rhombohedral silver fulminate (AgNCO), Li dopant on an Ag site, 1 out of 6 | LDA (remark: doubtful: it includes the strain energy of another functional's geometry) | energy of substitution: -2.49 eV
Zr3AlN2 [P63/mmc], Hf substituting for Zr (6-fold site), 1 in 24 | HSE06 | energy of substitution: 0.08 eV